Simulation summary

tetragonal V3W2Al intermetallic (P4/mmm, No. 123) | r²SCAN | density of states within about 0.2 eV of the Fermi level: 0.708 states/eV per atom | shear modulus (Hill average): 83.41 GPa | Young's modulus (Hill average): 221.1 GPa | elastic constant C11: 354.2 GPa | elastic constant C12: 160.7 GPa | elastic constant C13: 135.7 GPa
tetragonal titanium vanadium nitride TiV2N (P4/nmm, No. 129) | r²SCAN | elastic constant C33: 374.3 GPa | elastic constant C44: 48.72 GPa | Poisson's ratio (Hill average): 0.343 | longitudinal speed of sound in a polycrystal: 7.538 km/s | transverse speed of sound in a polycrystal: 3.684 km/s | elastic Debye temperature: 544.0 K
TaNb2Co2Al7 (Cm) | GGA-PBEsol | energy of formation: -0.24 eV/atom
cubic ScRhNiSn intermetallic (F-43m, No. 216) | PET-OMat-S (machine-learned potential) | elastic constant C44: 65.40 GPa | Poisson's ratio (Hill average): 0.396 | longitudinal speed of sound in a polycrystal: 4.652 km/s | transverse speed of sound in a polycrystal: 1.930 km/s | elastic Debye temperature: 256.9 K